DFT results

| formula | space group | functional | result |
|---|---|---|---|
| AgAuZn | P63/mmc | r²SCAN | Fermi-level density of states 0.27 per eV per atom |
| CsY5Te8 | C2/m | r2SCAN+rVV10 | mean energy of the filled tellurium 5p states measured from the valence band edge -1.85 eV |